First-principles data

Crystal & System & Functional & Remark & Ionization energy from the bulk VBM at the positive polar surface [eV] & E_vac − E_VBM(bulk) at the negative polar surface [eV] \\
\hline
unsupported 3-cation-layer (111) slab cleaved from ferroelectric o-ZrO2 (Pca21) & c as the polar axis, unpassivated & r2SCAN+rVV10 & the same calculation in HSE06 missed its lab check; the k-mesh can miss a band edge & 6.92 & 7.70 \\